crystal & space group & system & method & average strain perpendicular to the loading direction [%] \\
\hline
Cu2Bi2O2SSe & P4mm & -1.2% uniaxial strain along [001] & r²SCAN+D3(BJ) & 0.351 \\
hcp Al & P63/mmc & -1.6% uniaxial strain along [0001] & r²SCAN & 0.361 \\